Computed values

DFT (PBE) predicts that In$_{2}$AlGaO$_{6}$ (#146) has a density of 6.367 g/cm³, a mean distance to the nearest neighbour of 1.974 Å, a mean distance from Al to its 6 nearest neighbours of 1.965 Å and a mean distance from Ga to its 6 nearest neighbours of 2.050 Å.
HSE06@PBE predicts that a wurtzite ZnSe(10$\bar{1}$0) slab (#186) (film thickness 10.3 Å) has an electron affinity of 3.59 eV. In the lab, ZnSe (cubic, F-43m) shows an electron affinity of 4.09 eV.
MACE-MPA-0 (machine-learned potential) gives Cd substituting for In (6-fold site) in Ni3In2S2 (R-3m) (1 in 8) a substitution energy of 0.16 eV.
PBEsol+D3(BJ) predicts that a rock-salt ZnO(110) slab (#225) (film thickness 10.6 Å) (remark: doubtful: it includes the strain energy of another functional's geometry) has a surface energy of 2.35 J/m².
r2SCAN meta-GGA predicts that ZrSSe (#74) has a volume of 25.2 Å³ per atom.
DFT (PBEsol) predicts that a L12 Ni$_{3}$Mn(111) slab (film thickness 6.1 Å) has a density of states within about 0.2 eV of the Fermi level of 1.363 states/eV per atom, a spin polarisation near the Fermi level of -29.40 % and a largest spin moment on one atom of 3.425 μB.
DFT (PBEsol) predicts that a cubic Mn$_{3}$Ga(110) slab (#225) (film thickness 6.0 Å) (remark: not the ground state; doubtful) has a work function of 4.80 eV.
HSEsol predicts that a sheet of W4S3O5 (Cm) (2 layers) has a computed band gap of 1.42 eV.